DFT results

According to r2SCAN meta-GGA, KNaTeBrCl5 (space group P1) (remark: doubtful) has a directionally averaged hole effective mass (harmonic mean) of 3.375 m_e.
According to mBJ, InAsS4 (space group I-4) has a directionally averaged hole effective mass (harmonic mean) of 1.213 m_e.